Calculated properties

crystal	case	functional	remark	¹⁷O quadrupolar coupling constant C_Q [MHz]
amorphous ternary oxide containing indium and gallium in a mole ratio of 2 to 1	O atom (bonded to 1 In and 2 Ga at 1.88 to 2.11 Å), defect-free, quenched sample 3	r2SCAN with semicore states	such values missed their lab check; a learned potential made the glass	4.54